| compound | space group | case | theory | remark | result |
|---|---|---|---|---|---|
| MgZn3Te4 | Amm2 | Cu_Zn (site 2 of 2), 1-in-12 replacement | r²SCAN | - | substitution energy 1.5 eV |
| Tl2PdBr4 | P4/mmm | neutral Br-on-Pd antisite, 28-atom cell, from the pure elements | SG4 | - | formation energy 1.5 eV |
| Ba3CaS4 | Cmmm | - | HSE06 | - | formation energy -2.2 eV per atom |
| NbSn2 | I4/mmm | - | r²SCAN+SOC | - | density of states within about 0.2 eV of the Fermi level 0.363 states/eV per atom; mean Fermi velocity 6.150 10⁵ m/s |
| TaCuZn2 | Cmmm | - | BEEF-vdW | - | density of states within about 0.4 eV of the Fermi level 0.390 states/eV per atom |
| Nb2WMo8 | C2/m | (001) surface plane, film 13.6 angstroms in thickness | rev-vdW-DF2 | doubtful: it includes the strain energy of another functional's geometry | surface energy 3.4 J/m² |
| YScSb2 | Pmmn | (010) surface plane, film 12.0 angstroms in thickness | r²SCAN+rVV10 | - | density of states within about 0.2 eV of the Fermi level 0.100 states/eV per atom |
| In3Ga2P2As3 | Cm | neutral P_As (next to 3 Ga and 1 In), 30-atom host supercell, chemical potentials taken from the elemental phases | LDA | doubtful: it includes the strain energy of another functional's geometry | formation energy 0.0 eV |
| Hf2Pd9Bi | P4/mmm | neutral V_Pd (site 4 of 4), 24-atom host supercell | HISS | - | density of states within about 0.4 eV of the Fermi level 0.291 states/eV per atom |
| Si3C | R3 | neutral V_Si (site 1 of 5), 48-atom host supercell | r²SCAN | - | largest shift of a host atom 1.955 Å |
| ZrV2Te6 | C2/m | 2D sheet, 1 ML | HSE06+D3(BJ) | - | calculated band gap 0.0 eV |
| NbMoCo5Al | Amm2 | - | GGA-PBEsol | - | density of states within about 0.4 eV of the Fermi level 0.869 states/eV per atom |